* clean (111) surface of copper, Cl atom (in Cl3Mo; bonded to Mo, and to Cu of the surface; one of 2 alike) of the adsorbed product of the step MoCl4* → MoCl3* + Cl* (earlier: MoCl5 dissociates at its bond to Cl), coverage 1.14 per nm²: r²SCAN+rVV10 (remark: the product may have lower forms) bond length Cl-Mo 2.36 Å, bond length Cl-Cu (to the surface) 2.41 Å, height above the adsorbate-free surface's top heavy atom 2.5 Å
* a-InGaZnO (In:Ga:Zn = 2:1:2), O atom (of a hydroxyl; neighbours Ga at 2.10 Å (which has 5 O), Zn at 2.14 Å (5 O), In at 2.19 Å (6 O); H at 0.971 Å; 0.97 Å from the defect) at interstitial H (charge -1; as a hydroxyl; nearest metals Ga at 2.3 Å, Ga at 2.5 Å, Ga at 2.6 Å, Zn at 2.6 Å and In at 2.6 Å): HSE06 ΔSCF on r²SCAN geometries (remark: a learned potential made the glass; metals trap two of the electrons, and in HSE06 such forms are almost never as stable as charge +1; includes a lasting rearrangement of the glass; without the cell's charged background, about 0.2 eV higher per unit of positive charge) core-level O 1s binding-energy shift (relative to its element's mean in the defect-free film) 1.33 eV
* clean (110) surface of molybdenum, band of the wag of H bonded to Mo and Si (the higher in wavenumber of 2 such; one mode per cell) at the reacting site before the step SiH2Cl* → SiH2* + Cl* (earlier: SiH2Cl2 dissociates at its bond to Cl), 1.1 nm² cell: rev-vdW-DF2 (remark: not checked against measurements) infrared intensity (per cell, field normal to the surface) 8.6 km/mol
* reaction Rh(acac)2* → Rh(acac)* + acac* on Al/Rh-terminated RhAl(110), acac: acetylacetonate: r²SCAN+rVV10//rev-vdW-DF2 (remark: the same calculation in rev-vdW-DF2 missed its lab check; the barrier may be too low, as DFT didn't follow the whole path; the barrier may be far too high, as the path may not begin at the reactant's lowest pose) activation barrier from the adsorbed reactant 1.08 eV
* conversion of adsorbed Ru(acac)2(CO)2 into adsorbed Ru(CH3C(O)CHC(CH2)O)(acac)(CO)2 plus adsorbed H on Ru(0001) covered beforehand with 12.6 Si per nm², 1.59 nm² cell, acac: acetylacetonate: RPBE//rev-vdW-DF2 (remark: the layer has a lower arrangement that the search missed; the search may have missed a lower arrangement of the layer; DFT didn't follow the whole path; it binds differently on the clean surface) energy of the transition state less that on the clean surface, both relative to the gas 1.96 eV
* third transition state in the aqueous cleavage of the Si-O bond of Si(CH3)F2-OSiH3 (a cluster model of a low-k organosilicate) by HF2⁻, 3 further explicit waters, etchant at 1 mol/L, associative path; at this point: Si-O breaks: B3LYP-D4/C-PCM (remark: the vibrations don't confirm a saddle) Si-O distance (bond to the leaving group) 2.472 Å
* tetragonal (P42/nmc) Hf0.25Zr0.75O2 with Mg on 6.25% of the cation sites and compensating vacancies on 3.12% of the O sites, stress-free, one quasi-random Zr23Hf7Mg2O62 cell: DFT-PBEsol (remark: not checked against measurements) mean optical permittivity 5.30
* cristobalite-like GeSe2 (I-42d, No. 122), iodine on the selenium site (ISe): r²SCAN+rVV10 with HSE06 band edges (remark: a further charge may be stable; this method missed its lab check) highest stable charge 1 e, lowest stable charge -1 e
* (110) face of bare tantalum, ordered monolayer of the thiol C6HF5S (R-SH → RS* + ½ H2, R = pentafluorophenyl), 3.72 molecules per nm², 2 per cell: r²SCAN+rVV10 on rev-vdW-DF2 geometries (remark: not checked against measurements; a packing with broken molecules is lower, so the layer may not last) reaction energy per molecule (from the uncoated surface and the gas, negative if favourable) -3.35 eV
* Ag at the symmetric Σ11 (113)[1-10] tilt GB in face-centered cubic Rh, 1.19 solute atoms per nm²: DFT (r2SCAN) (remark: this method missed its lab check) segregation energy from its most stable site in bulk Rh (negative if bound) (most stable site) -0.37 eV
* single W interstitial in bond-switching amorphous SiO2 of ordinary density, mean over cells' lowest sites: DD-PBE0 on r²SCAN geometries (remark: not checked against measurements; the glass is a bond-switching model) transition level above valence band (+3/+2) 3.11 eV
* PtAl2 (Fm-3m, No. 225), lanthanum diffusing by the vacancy mechanism, on Al's site, paired with a vacancy of Al: RPBE on r²SCAN geometries (remark: the same calculation in r2SCAN missed its lab check; may not be converged with the cell's size) activation energy of diffusion at a fixed vacancy concentration 0.04 eV